Simulation summary

When lanthanum on the europium site in Mg2EuSb2 in P-3m1, #164 (1/6 substitution) is calculated with DFT (PBEsol), the degree of spin polarisation around EF is 87.43 %, the net spin magnetization integrated over the cell is 35.33 Bohr magnetons and the maximum local spin moment is 6.844 Bohr magnetons.
When the (010) surface of AlGaNSb in Cc, #9 (d_slab = 7.5 Å) is calculated with HISS+SOC, the calculated smallest direct gap is 1.592 eV.
We ran MACE-MPA-0 (machine-learned potential) on iridium on the platinum site in Al5Pt in I4/mcm, #140 (1/4 substitution) and found that its substitutional energy is -0.3 eV.
We ran r²SCAN+rVV10 on Pt3S2Se2Te2 in P3m1, #156 (remark: doubtful) and found that its density of states within about 0.4 eV of the Fermi energy is 0.252 states/eV per atom.
When the (010) surface of SnSi3 in Imm2, #44 (H-passivated thin film, t = 6.6 Å) is calculated with r²SCAN+rVV10, the E_vac − E_CBM is 3.7 eV.
When manganese on the platinum site in Cr3Si-type PtNb3 (1/8 substitution) is calculated with vdW-DF2 (remark: doubtful: it includes the strain energy of another functional's geometry), the substitutional energy is 1.0 eV.
When zinc on the thallium site (6-fold site) in Tl3Cs2Br5 in C2/m, #12 (1/9 substitution) is calculated with HSE06 hybrid DFT (remark: doubtful: it includes the strain energy of another functional's geometry), the substitutional energy is 1.6 eV.
We ran vdW-DF-cx on ruthenium on the zirconium site in tetragonal ZrO2 (1/16 substitution) (remark: doubtful: it includes the strain energy of another functional's geometry) and found that its substitutional energy is 9.4 eV.
We ran HSE06 hybrid DFT on Ba2SH2 in P-3m1 and found that its calculated band gap is 3.0 eV.
When Nb substituting for Zr (next to 2 C and 4 N) in HfZrCN in P4mm (1 in 12) is calculated with r2SCAN meta-GGA, the unit cell dimension a is 3.259 Å, the cell length c is 13.83 Å, the ⟨d⟩ from the doped site to its 6 NNs is 2.295 Å and the ΔV/V (per-atom volumes) is -0.548 %.
When the (110) surface of RhSrKH6 in F-43m, #216 (d_slab = 8.1 Å) is calculated with HISS, the E_vac − E_CBM is 1.5 eV.
When gold on the cobalt site in NiCoLa in P-6m2, #187 (1/8 substitution) is calculated with r2SCAN meta-GGA, the density of states within about 0.4 eV of the Fermi energy is 0.907 states/eV per atom.
When MgKSbBr6 in P312, #149 is calculated with DFT (PBEsol) (remark: doubtful), the electron band mass is 1.00 m_0.
We ran r2SCAN meta-GGA on CrNb2Ta2C5 in R-3m, #166 and found that its unit cell dimension a is 3.150 Å and its cell length c is 37.70 Å.
We ran DFT (PBEsol) on the (100) surface of Ga2Co3Ge2 in Immm, #71 (d_slab = 7.8 Å) and found that its work function φ is 4.8 eV.
When In3N2P in Cc, #9 is calculated with HISS, the calculated widest band gap in the vicinity of the Fermi level is 0.792 eV and the calculated E_LUMO − E_HOMO is 0.792 eV.